Computed values

crystal; symmetry; theory; K0 [GPa]
orthorhombic K2PtSb2; Cmcm, No. 63; DFT-PBEsol; 19
monoclinic MgCdTeS; Cm, No. 8; MACE-MPA-0+D3(BJ) (machine-learned potential); 47
tetragonal BaSr4Zn; P4/mmm, No. 123; PET-OMAD-S (machine-learned potential); 13
triclinic In2AlGa3N2As4; P1, No. 1; PET-OMat-S (machine-learned potential); 72
monoclinic BaCaZn4O6; C2/m, No. 12; rigid-ion Morse (force field); 123
tetragonal Sr2AgAuBi2; P-4m2, No. 115; DFT-PBEsol; 48
tetragonal PtPd4Ni4; I4/mmm, No. 139; EAM (force field); 173
tetragonal AgCuAlInTe4; I-4, No. 82; PET-OMat-S (machine-learned potential); 43
ZrNi5B2; Immm; PET-OMat-S (machine-learned potential); 217
monoclinic yttrium niobate; P2/c, No. 13; MACE-MPA-0 (machine-learned potential); 143
trigonal Sc2Ir3Zn; P-3m1, No. 164; DFT-PBEsol; 194
CaSnS2; P4/mmm; DFT-r2SCAN; 60